Simulation summary

## Nb3Au (P4/mmm), 197Au Mössbauer spectrum
r2SCAN meta-GGA results
QS(Au): -1.93 mm/s
electric field gradient Vzz at Au: -18.2 ×10²¹ V/m²
gold electric field gradient (EFG) asymmetry parameter: 0.00

## Ti8PtAg3 (P4/mmm)
r2SCAN meta-GGA results
electric field gradient Vzz at Pt: -17.0 ×10²¹ V/m²
platinum electric field gradient (EFG) asymmetry parameter: 0.00

## Cs2CuAuCl6 (I4/mmm)
r2SCAN+rVV10 shifted to the HSE06 gap results
α at 589 nm (direct transitions only): 35 per μm

## Sr3ErRhO6 (R-3c)
r2SCAN meta-GGA results
dimensionless Fröhlich coupling strength for electrons: 5.63